Q: What does GGA-PBEsol give for S_Cl in melanothallite (Cu₂OCl₂) (12.5% S-doped)?
A: The average DOS within approximately ±0.4 eV of the Fermi level is 0.609 states/eV per atom.

Q: What does PBEsol+DMFT give for the (110) surface of Co₂ZnSi in P4/mmm (3.8 Å thick film)?
A: The largest long-lived d-shell local moment in the paramagnetic state is 0.414 μB, the largest instantaneous d-shell magnetic moment is 1.390 μB and the mass enhancement factor is 1.721.

Task: estimate the r²SCAN result for the (010) surface of CuSnBiTe3 in P21/m (4.2 Å film).
Answer: average nearest-neighbour interatomic distance 2.700 Å, slab thickness d between the centres of the outermost atoms 3.381 Å and minimum distance between any two atoms 2.440 Å

Q: What does WC give for TiFeCo₄ in F4̄3m?
A: The average DOS within approximately ±0.4 eV of the Fermi level is 1.218 states/eV per atom, the spin polarization near the Fermi level is -55.59 % and the highest spin moment of any atom is 2.760 μB.

Q: What does r²SCAN give for Pb substituting for Nb in wolframite-type ScNbO4 in P2/c (1 in 4)?
A: The total spin magnetic moment of the cell is 1 μB and the highest spin moment of any atom is 0.152 μB.

Q: What does GGA-PBEsol give for the (100) surface of Lu₂Au₂In in P4/mbm (3.9 Å thick film) (remark: doubtful)?
A: The average DOS within approximately ±0.2 eV of the Fermi level is 0.754 states/eV per atom.

Task: estimate the GGA-PBEsol result for the (100) surface of TlNiO₃ in Pnma (8.0 Å thick film).
Answer: total magnetic moment per atom 0.1 μ_B/atom

Q: What does r²SCAN give for the (11-20) surface of Sc3Zr in P-6m2 (6.5 Å film)?
A: The average DOS within approximately ±0.2 eV of the Fermi level is 1.654 states/eV per atom.

Q: What does GGA-PBEsol give for Na_Hg in cinnabar-type HgTe (1-in-12 replacement)?
A: The ΔE_sub is -0.6 eV.

Task: estimate the GGA-PBEsol result for the (100) surface of Mg₃SnSe₄ in I4̄2m (15.4 Å thick film).
Answer: valence band maximum below the vacuum level 5.3 eV

Task: estimate the GAM result for RuNi4Al5 in P4/mmm (remark: doubtful: it includes the strain energy of another functional's geometry).
Answer: enthalpy of formation -0.7 eV/atom

Q: What does r²SCAN give for the (100) surface of Si₂CSn in Fmm2 (5.5 Å thick film)?
A: The valence band maximum below the vacuum level is 4.9 eV.